Calculations on Ta₂CrRh₉ [P3̄m1] with DFT-LDA yield a DOS within ~0.4 eV of EF of 0.850 states/eV per atom, a spin polarization around the Fermi energy of 25.27 % and a max. atomic spin moment ms of 1.471 Bohr magnetons.

With rMS-RPBEl, we obtain for LaYPS [R3m] a cell volume per atom of 24 Å³ per atom.

With GGA-PBEsol, we obtain for PbCdSn2S4 [C2/m] a ΔEf of -0.5 eV atom⁻¹.

Calculations on Mg2CdHgZn2Te6 [P2] (-1.2% biaxial strain in the (001) plane) with PET-OMat-S (machine-learned potential) yield a cell volume per atom of 29 Å³ per atom.

With HSE06 hybrid DFT, we obtain for Ti₂RuMoC₄ [P2/m] a calculated band gap of 0.0 eV.

With GGA-PBEsol, we obtain for YAg₂Ga₂ [I4/mmm] a calculated band gap of 0.0 eV.

Calculations on AlIn3SbAs3 [Pm] with GGA-PBEsol yield a cell volume per atom of 28 Å³ per atom.

With DFT-LDA, we obtain for MgHfAg₂ [Fm3̄m] (remark: without LO-TO splitting) an ω_max(Γ) of 246 cm-1.

With r2SCAN+rVV10, we obtain for CaSn₂N₂ [R3̄m] a calculated band gap of 1.4 eV.

With r2SCAN meta-GGA, we obtain for PbGe [P63mc] a cell volume per atom of 32 Å³ per atom.

With Stillinger-Weber (force field), we obtain for Cd2Zn2STe2Se [Pm] a modulus of rigidity (Hill average) of 28.34 GPa, a Hill-averaged Young's modulus of 73.71 GPa, a maximum zone-centre vibrational frequency of the computational cell of 400.2 cm-1, an energy of mixing ΔE_mix (reference states: Cd₂Zn₂STe₃ and Cd₂Zn₂SSe₃, both in space group Amm2) of 17.05 meV per atom, a Poisson's ratio νH in the Hill approximation of 0.300 and a longitudinal sound speed in the polycrystalline material of 4.252 km s⁻¹.

With HSEsol, we obtain for NbPd3 [Fmmm] a calculated band gap of 0.0 eV.

With SevenNet-l3i5 (machine-learned potential), we obtain for ordered Cd₀.₆Mg₀.₄S₀.₂Se₀.₈ [R3m] a modulus of rigidity (Hill average) of 16.45 GPa, a Hill-averaged Young's modulus of 44.11 GPa, a single-crystal elastic constant C11 of 73.03 GPa, a single-crystal elastic constant C12 of 35.37 GPa, a single-crystal elastic constant C13 of 30.78 GPa and a single-crystal elastic constant C33 of 75.63 GPa.

With GGA-PBEsol, we obtain for ordered Cd₀.₆Hg₀.₄Se [I4̄m2] (+2% strain along the [100] axis, no transverse cell relaxation) a minimum optical phonon frequency ω_min at the Γ point (imaginary modes negative) of 22.45 cm-1.

With HSE06 hybrid DFT, we obtain for CaAu2InS4 [I-42m] a minimum optical phonon frequency ω_min at the Γ point (imaginary modes negative) of 19.56 cm-1.

Calculations on LuSbS [I4/mmm] with HSE06 hybrid DFT yield a calculated band gap of 0.0 eV.